DFT results

With ωB97M-V//ωB97X-D3(BJ), we obtain for the product complex of the gas-phase abstraction Ru(EtCp)2 + F → Ru(cyclo[C(CHCH3)CHCHCHCH])(EtCp) + HF (doublet) (remark: not checked against measurements) an enthalpy at 298 K relative to the separated reactants of -213.7 kJ/mol.
Calculations on the reactant complex (RC) of the protolysis InF3(g) + PH3(g) → In(PH2)F2(g) + HF(g) (singlet) with ωB97M-V//ωB97X-D3(BJ) (remark: not checked against measurements) yield an enthalpy at 298 K relative to the separated reactants of -80.9 kJ/mol.
With r2SCAN-D4//ωB97X-D3(BJ), we obtain for a gas-phase ligand-exchange intermediate (reactants SnCl2 + Ga(CH3)3, products Sn(CH3)Cl + Ga(CH3)2Cl) (singlet, with both the old and the new bonds) (remark: not checked against measurements) an enthalpy at 298 K relative to the separated reactants of -58.1 kJ/mol.
With PW6B95-D3(BJ)//ωB97X-D3(BJ), we obtain for the product complex of the gas-phase ligand exchange YCp3 + AlCl3 → YCp2Cl + AlCpCl2 (singlet) (remark: not checked against measurements) an enthalpy at 298 K relative to the separated reactants of -142.9 kJ/mol.
Calculations on the product complex for the gas-phase silylation reaction InCl3 + Si2Cl6 → In(SiCl3)Cl2 + SiCl4 (singlet) with PBE0-D3(BJ)//ωB97X-D3(BJ) (remark: not checked against measurements) yield an enthalpy at 298 K relative to the separated reactants of -48.7 kJ/mol.
With PW6B95-D3(BJ)//ωB97X-D3(BJ), we obtain for the exit-channel complex of the gas-phase protolysis PtF6 + (CH3)3CNH2 ⟶ Pt((CH3)3CNH)F5 + HF (triplet) (remark: not checked against measurements; strong spin-orbit coupling is left out) an enthalpy at 298 K relative to the separated reactants of -290.6 kJ/mol.
With ωB97M-V//ωB97X-D3(BJ), we obtain for the reactant complex (RC) of the protolysis WO(CH3O)Cl3(g) + CH3OH(g) → WO(CH3O)2Cl2(g) + HCl(g) (singlet) (remark: not checked against measurements) an enthalpy at 298 K relative to the separated reactants of -73.9 kJ/mol.
Calculations on the product complex of the gas-phase protolysis Ir(cod)Cp + CH3OH → Ir(CH3O)(cod) + CpH (singlet; cod: 1,5-cyclooctadiene) with r2SCAN-D4//ωB97X-D3(BJ) (remark: not checked against measurements) yield an enthalpy at 298 K relative to the separated reactants of 53.7 kJ/mol.
Calculations on the product complex of the gas-phase ligand exchange TaH(CH3)3Cl + AlH3 → TaH2(CH3)3 + AlH2Cl (singlet) with PBE0-D3(BJ)//ωB97X-D3(BJ) (remark: not checked against measurements) yield an enthalpy at 298 K relative to the separated reactants of -183.6 kJ/mol.
Calculations on the reactant complex of the gas-phase ligand exchange InF3 + Si(CH3)3(N(CH3)2) → In(N(CH3)2)F2 + SiF(CH3)3 (singlet) with PW6B95-D3(BJ)//ωB97X-D3(BJ) (remark: not checked against measurements) yield an enthalpy at 298 K relative to the separated reactants of -159.6 kJ/mol.
Calculations on the reactant complex of the gas-phase ligand exchange MoCl5 + Al(N(CH3)2)3 → Mo(N(CH3)2)Cl4 + Al(N(CH3)2)2Cl (doublet) with PW6B95-D3(BJ)//ωB97X-D3(BJ) (remark: not checked against measurements) yield an enthalpy at 298 K relative to the separated reactants of -60.1 kJ/mol.
Calculations on the GaH3···AlH2(CH3) product complex formed by gas-phase ligand exchange between GaH2(CH3) and AlH3 (singlet) with PW6B95-D3(BJ)//ωB97X-D3(BJ) (remark: not checked against measurements) yield an enthalpy at 298 K relative to the separated reactants of -142.5 kJ/mol.
With r2SCAN-D4//ωB97X-D3(BJ), we obtain for the reactant complex of the gas-phase abstraction Ru(CH3)Cp(CO)2 + Cl → Ru(CH2)Cp(CO)2 + HCl (doublet) (remark: not checked against measurements) an enthalpy at 298 K relative to the separated reactants of -97.3 kJ/mol.
Calculations on the HfH4···SiH3Cl product complex formed by gas-phase ligand exchange between HfH3Cl and SiH4 (singlet) with PW6B95-D3(BJ)//ωB97X-D3(BJ) (remark: not checked against measurements) yield an enthalpy at 298 K relative to the separated reactants of 84.5 kJ/mol.
With PBE0-D3(BJ)//ωB97X-D3(BJ), we obtain for the reactant complex of the gas-phase oxidative addition MoHCp(CO)2 + SiH2Cl2 → MoH2(SiHCl2)Cp(CO)2 (singlet) (remark: not checked against measurements) an enthalpy at 298 K relative to the separated reactants of -81.1 kJ/mol.
Calculations on the reactant complex of the gas-phase abstraction MoH2Cp2 + F → MoHCp2 + HF (doublet) with PBE0-D3(BJ)//ωB97X-D3(BJ) (remark: not checked against measurements) yield an enthalpy at 298 K relative to the separated reactants of -229.6 kJ/mol.
With PBE0-D3(BJ)//ωB97X-D3(BJ), we obtain for the reactant complex of the gas-phase oxidative addition Cu(acac) + NH3 → CuH(acac)(NH2) (singlet; acac: acetylacetonate) (remark: not checked against measurements) an enthalpy at 298 K relative to the separated reactants of -111.1 kJ/mol.
With PBE0-D3(BJ)//ωB97X-D3(BJ), we obtain for the reactant complex of the gas-phase protolysis Mo(N(CH3)2)4 + CH3CH(CH3)OH → Mo(CH3CH(CH3)O)(N(CH3)2)3 + HN(CH3)2 (singlet) (remark: not checked against measurements) an enthalpy at 298 K relative to the separated reactants of -27.9 kJ/mol.
With ωB97M-V//ωB97X-D3(BJ), we obtain for the entrance-channel complex of the gas-phase InH2(CH3) + AlH3 → InH3 + AlH2(CH3) exchange reaction (singlet) (remark: not checked against measurements) an enthalpy at 298 K relative to the separated reactants of -114.8 kJ/mol.
Calculations on the product complex of the gas-phase ligand exchange Rh(C2H4)2(acac) + AlCl3 → Rh(C2H4)2Cl + Al(acac)Cl2 (singlet; acac: acetylacetonate) with ωB97M-V//ωB97X-D3(BJ) (remark: not checked against measurements) yield an enthalpy at 298 K relative to the separated reactants of -188.3 kJ/mol.
With ωB97M-V//ωB97X-D3(BJ), we obtain for the Mo(CH3)Cl4···In(CH3)2Cl product complex formed by gas-phase ligand exchange between MoCl5 and In(CH3)3 (doublet) (remark: not checked against measurements) an enthalpy at 298 K relative to the separated reactants of -167.1 kJ/mol.
With PBE0-D3(BJ)//ωB97X-D3(BJ), we obtain for an intermediate of the gas-phase ligand exchange In(C2H5)2F + Zn(C2H5)2 → In(C2H5)3 + Zn(C2H5)F (singlet, with both the old and the new bonds) (remark: not checked against measurements) an enthalpy at 298 K relative to the separated reactants of -73.3 kJ/mol.
With PW6B95-D3(BJ)//ωB97X-D3(BJ), we obtain for the product complex of the gas-phase ligand exchange Ga(CH3)3 + Al(N(CH3)2)3 → Ga(N(CH3)2)(CH3)2 + Al(N(CH3)2)2(CH3) (singlet) (remark: not checked against measurements) an enthalpy at 298 K relative to the separated reactants of -189.3 kJ/mol.
With ωB97M-V//ωB97X-D3(BJ), we obtain for the product complex of the gas-phase protolysis Rh(EtCp)(CO)2 + N2H4 → Rh(NH2NH)(CO)2 + EtCpH (singlet; EtCpH: 1-ethylcyclopentadiene) (remark: not checked against measurements) an enthalpy at 298 K relative to the separated reactants of 60.3 kJ/mol.
With ωB97M-V//ωB97X-D3(BJ), we obtain for the reactant complex of the gas-phase ligand exchange Rh(MeCp)(chd) + AlCl3 → Rh(chd)Cl + Al(MeCp)Cl2 (singlet; chd: 1,3-cyclohexadiene) (remark: not checked against measurements) an enthalpy at 298 K relative to the separated reactants of -79.8 kJ/mol.
With ωB97M-V//ωB97X-D3(BJ), we obtain for the reactant complex (RC) of the protolysis WO(NH2)3F(g) + NH3(g) → WO(NH2)4(g) + HF(g) (singlet) (remark: not checked against measurements) an enthalpy at 298 K relative to the separated reactants of -19.1 kJ/mol.
Calculations on the reactant complex of the gas-phase protolysis In(OH)2Cl + H2O → In(OH)3 + HCl (singlet) with PW6B95-D3(BJ)//ωB97X-D3(BJ) (remark: not checked against measurements) yield an enthalpy at 298 K relative to the separated reactants of -67.4 kJ/mol.
Calculations on the product complex (PC) for the abstraction TiCl4(g) + GeH3(g) → TiCl3(g) + GeH3Cl(g) (doublet) with PBE0-D3(BJ)//ωB97X-D3(BJ) (remark: not checked against measurements) yield an enthalpy at 298 K relative to the separated reactants of -93.6 kJ/mol.
Calculations on the reactant complex of the gas-phase oxidative addition Rh(Me-amd)(CO)2 + HF → RhH(Me-amd)F(CO)2 (singlet; Me-amd: N,N'-dimethylacetamidinate) with r2SCAN-D4//ωB97X-D3(BJ) (remark: not checked against measurements) yield an enthalpy at 298 K relative to the separated reactants of -41.2 kJ/mol.
With PW6B95-D3(BJ)//ωB97X-D3(BJ), we obtain for the reactant complex (RC) of the protolysis PtF6(g) + CH3OH(g) → Pt(CH3O)F5(g) + HF(g) (triplet) (remark: not checked against measurements; strong spin-orbit coupling is left out) an enthalpy at 298 K relative to the separated reactants of -142.5 kJ/mol.
Calculations on the product complex of the gas-phase protolysis Rh(C2H4)2(acac) + HBr → Rh(C2H4)2Br + Hacac (singlet; Hacac: acetylacetone (enol), acac: acetylacetonate) with ωB97M-V//ωB97X-D3(BJ) (remark: not checked against measurements) yield an enthalpy at 298 K relative to the separated reactants of -57.8 kJ/mol.
With r2SCAN-D4//ωB97X-D3(BJ), we obtain for the pre-reaction complex of the gas-phase oxidative addition RhCl(CO) + Cl2 → RhCl3(CO) (triplet) (remark: not checked against measurements) an enthalpy at 298 K relative to the separated reactants of -44.6 kJ/mol.